Simulation summary

A tellurium dopant on a bismuth site (5-fold site) in BiAt (space group #12) (1-in-12 replacement) was studied in r2SCAN+rVV10, where its calculated energy gap between occupied and unoccupied states equals 0.000 eV. SnGeSSe3 (space group #11) was studied in rVV10 (remark: doubtful: it relaxed to a cell whose proportions differ from the given one's by over 8%), where its bulk modulus B0 equals 34 GPa.